DFT results

1. ScIr32In15B32 in C2/m: DFT-r2SCAN volume 12.6 Å3/atom